DFT results

According to r2SCAN, Mn2PdN (space group R-3m) has a Mn 3d electron count per atom (filled states) of 5.4, a centroid of the occupied Mn 3d PDOS (E_F = 0) of -3.22 eV, a Pd 4d electron count per atom (filled states) of 9.4, a centroid of the occupied Pd 4d PDOS (E_F = 0) of -2.94 eV, a N 2p electron count per atom (filled states) of 4.4 and a centroid of the occupied N 2p PDOS (E_F = 0) of -5.16 eV. At the r2SCAN level, La2YRh (space group Pnma) shows a saturation magnetization of 0.051 T and a spin polarization P at the Fermi energy of 1 %. At the r2SCAN level, strontium manganese germanide (SrMn3Ge2) (space group P6_3/mmc) shows a magnetic moment per atom of 0.58 μB/atom. According to r2SCAN, CaPtGe2Si (space group I4mm) has a wavelength of the dip in reflectivity of 510 nm and a reflectivity at the bottom of the spectral dip of 45 %. At the r2SCAN+U level, MnSeO3 (space group Pnma) shows a shortest Se–O distance of 1.72 Å and a shortest Mn–O distance of 2.17 Å. According to r2SCAN, SrReN3 (space group C2/c) has a mean Bader charge on strontium atoms of 1.60 e, a mean Bader charge on rhenium atoms of 2.30 e and a mean Bader charge on nitrogen atoms of -1.30 e. At the r2SCAN level, MgPd12Ag3 (space group P4/mmm) shows a Pd 4d projected DOS at the Fermi level (states/eV per Pd atom) of 1.25 and an Ag 4d projected DOS at the Fermi level (states/eV per Ag atom) of 0.080. At the r2SCAN level, CaYZnAl intermetallic (space group F-43m) shows a plasma energy ħω_p of 3.98 eV, a Fermi velocity v_F (rms) of 5.95 ×10⁵ m/s and a product of electrical resistivity ρ and carrier mean free path λ of 19.7 ×10⁻¹⁶ Ω m². At the r2SCAN level, copper difluoride (space group Pbcn) shows a magnetic moment per atom of 0.00 μB/atom. At the r2SCAN level, Ag1 As1 Hg2 O4 (space group Pbam) shows an Ag 4d electron count per atom (filled states) of 9.9, an Ag 4d-band center vs. VBM (occupied states) of -2.66 eV, a Hg 5d electron count per atom (filled states) of 9.9, a Hg 5d-band center vs. VBM (occupied states) of -5.72 eV, an As 4s electron count per atom (filled states) of 0.5 and an As 4s-band center vs. VBM (occupied states) of -9.10 eV. At the r2SCAN+rVV10 level, Rb4CuSb2Cl12 (space group C2/m) shows a N(E_F) with SOC of 0.12 per eV per atom. At the r2SCAN level, O9 Se3 Y1 (space group Cc) shows an Y 4d electron count per atom (filled states) of 1.1, an Y 4d-band center vs. VBM (occupied states) of -3.42 eV, a Se 4p electron count per atom (filled states) of 1.8, a Se 4p-band center vs. VBM (occupied states) of -5.09 eV, an O 2p electron count per atom (filled states) of 4.8 and an O 2p-band center vs. VBM (occupied states) of -2.47 eV. At the r2SCAN level, NiGe2 (space group Cmce) shows an interband contribution to ε_2 at 0.5 eV of 61, an interband contribution to ε_2 at 0.75 eV of 39, an interband contribution to ε_2 at 1 eV of 33, an interband contribution to ε_2 at 1.25 eV of 27, an interband contribution to ε_2 at 1.5 eV of 23 and an interband contribution to ε_2 at 2 eV of 27. According to r2SCAN, Y4CuAl12 intermetallic (space group Im-3m) has a 400–700 nm absorption cross section per volume of a sphere in water in the small-particle limit of 10 μm²/μm³ and a 700–1350 nm absorption cross section per volume of a sphere in water in the small-particle limit of 4.3 μm²/μm³. According to HSE06, C18H15NO4 (space group P-1) has a calculated band gap of 2.71 eV. According to r2SCAN shifted to the HSE06 gap, Ca2TiSnSi2O10 (space group P-1) has a zero-frequency electronic refractive index of 1.83, an ε_inf of 3.33, a n at 589 nm of 1.86, a birefringence Δn at long wavelengths of 0.092, a Δn(589 nm) of 0.102 and an Abbe value of 39. At the r2SCAN+U level, lithium yttrium uranium fluoride (Li2YUF8) (space group I-4) shows a CBM effective mass of 14.00 m_0. According to r2SCAN, SrMg2Zn9 intermetallic (space group R-3m) has a plasma energy ħω_p of 4.89 eV, a Fermi velocity v_F (rms) of 7.16 ×10⁵ m/s, a product of electrical resistivity ρ and carrier mean free path λ of 16.0 ×10⁻¹⁶ Ω m², a lowest Drude plasma frequency of 4.76 eV, an ω_p,max of 4.96 eV and a ρλ product along the best axis of 15.3 ×10⁻¹⁶ Ω m². According to r2SCAN, Li1 Mg3 O11 P3 (space group Pnma) has a shortest P–O distance of 1.51 Å, a shortest Li–O distance of 1.87 Å and a shortest Mg–O distance of 1.96 Å. At the r2SCAN+U level, cobalt tantalum niobium oxide (CoTaNbO6) (space group P4_2nm) shows a crystal density of 6.89 g/cm³. According to r2SCAN, MgPtGa2 intermetallic (space group Cmcm) has a plasma energy ħω_p of 6.27 eV, a Fermi velocity v_F (rms) of 8.85 ×10⁵ m/s, a product of electrical resistivity ρ and carrier mean free path λ of 11.8 ×10⁻¹⁶ Ω m², a lowest Drude plasma frequency of 4.61 eV, an ω_p,max of 7.17 eV and a ρλ product along the best axis of 9.52 ×10⁻¹⁶ Ω m². According to r2SCAN, NiIn3 (space group Pnma) has an electric field gradient V_zz at Ni of 0.52 ×10²¹ V/m², a nickel electric field gradient (EFG) asymmetry parameter of 0.69, an absolute value of eQV_zz/h at the nickel nucleus of 2.03 MHz and a maximum nickel nuclear quadrupole resonance (NQR) frequency of 1.09 MHz. At the r2SCAN level, Dy3CoGaSe7 (space group P63) shows an electron mass parallel to the c-axis of 2.5 m_0. At the r2SCAN level, Sc2Hf6Zr intermetallic (space group C2/m) shows a real part ε_1 of the complex permittivity for 633 nm light of -1.5 and a dielectric loss factor ε″ at 633 nm wavelength of 19. According to r2SCAN, lithium europium ruthenium oxide (LiEu2RuO6) (space group P2_1/c) has an electric field gradient V_zz at Li of -0.10 ×10²¹ V/m², a lithium electric field gradient (EFG) asymmetry parameter of 0.43, an absolute value of eQV_zz/h at the lithium nucleus of 0.097 MHz, a maximum lithium nuclear quadrupole resonance (NQR) frequency of 0.050 MHz, an electric field gradient V_zz at Ru of -2.20 ×10²¹ V/m² and a ruthenium electric field gradient (EFG) asymmetry parameter of 0.86. At the r2SCAN+rVV10 level, C36H28CuN2O2 (space group P-1) shows an effective mass of holes at an angle of 6° to [1−10] of 5.4 m_0 and an effective mass of holes at an angle of 23° to [11−1] of 25 m_0. At the r2SCAN+rVV10 level, Ba2 S2 Si1 Te2 (space group P2_1/m) shows a b-axis hole effective mass of 0.34 m_0, a m* of holes at 5° from the c-axis of 1.2 m_0 and a hole effective mass at 5 degrees from the direction perpendicular to the bc plane of 2.1 m_0. At the r2SCAN shifted to the HSE06 gap level, Cl2 F4 K2 Sn1 (space group I4/mmm) shows a photon energy hν at the 1 per micron onset of direct absorption of 6.39 eV, a calculated optical absorption onset relative to E_g of 0.28 eV, a photon energy hν at the 10 per micron onset of direct absorption of 7.03 eV, a direct-transition absorption coefficient α(589 nm) of 0.00 per μm and an ideal solar cell efficiency for a 0.5 μm thick absorber with direct absorption only of 0.0 %. At the r2SCAN+U level, As1 Fe1 O6 V1 (space group P4_2nm) shows an average volume per atom of 9.8 Å3/atom. At the r2SCAN level, barium palladium antimonide (BaPd3Sb2) (space group C2/m) shows a mean atoms-in-molecules (AIM) basin volume for Ba of 28.0 Å³, a mean atoms-in-molecules (AIM) basin volume for Pd of 20.1 Å³ and a mean atoms-in-molecules (AIM) basin volume for Sb of 26.6 Å³. According to r2SCAN, ordered PdSn0.5Si0.5 (space group P2_1/m) has a hyperbolic window width of 0.00 eV and an avg. Im ε_inter for λ from 800 to 2500 nm of 30. According to r2SCAN, Sr3V5S11 (space group C2/c) has a V 3d electron count per atom (filled states) of 3.7, a V 3d-band center vs. VBM (occupied states) of -2.31 eV, a S 3p electron count per atom (filled states) of 4.8 and a S 3p-band center vs. VBM (occupied states) of -3.19 eV.